Calculated properties

1. low-cristobalite SiO2(101) with 4.9 single silanol groups per square nanometre, reaction Zn-O-H* + Hf(NMe2)4 → Zn-O-Hf(NMe2)3* + HNMe2 (next cycle's ligand exchange; following O-H* + ZnMe2 → O-ZnMe* + CH4 and then O-ZnMe* + H2O → O-Zn(OH)* + CH4; the grafted Zn is bonded to one O and one OH of the surface), 1.63 nm² cell: RPBE//r²SCAN+rVV10 (remark: not checked against measurements) pre-reaction adsorption energy, negative when bound -0.20 eV, ΔE_rxn from the separated reactants to the separated products -0.91 eV, product-complex energy relative to the separated reactants (products adsorbed, not yet desorbed) -1.11 eV, desorption energy of the gas-phase product 0.20 eV